crystal & symmetry & case & functional & theoretical band gap [eV] \\
\hline
Ba2AuAs & R-3m & - & HSE & 1.2 \\
ScAlGa & Cmcm & constrained to the ScAlSi lattice & r2SCAN-L & 0.0 \\
CaMg2Bi2 & P-3m1 & +1.5% biaxial strain in the (0001) plane & vdW-DF3-opt2 & 0.4 \\
Ge2STe & Cm & - & GGA-PBEsol & 0.4 \\
Ca2HgI4 & R-3m & - & optB86b-vdW & 3.2 \\
HgZn5S4Te2 & Cm & - & HSE & 1.5 \\
Ti6O & P-31m & ε = +3.6% along [0001], all other strain components zero & r²SCAN & 0.0 \\
Sn2Ge2STe2Se & Pm & - & HSE & 0.8 \\
Ca3MgCu2 & P4/mmm & biaxial ε_∥ = +0.5%, (100) plane & HSE & 0.0 \\
CsLiMgO2 & C2/m & - & evGW@r2SCAN & 6.2 \\
Ba2ZnAsSb & P21/m & - & evGW@r2SCAN & 1.0 \\
Sr3AsCl3 & Pm-3m & - & HSE & 2.5 \\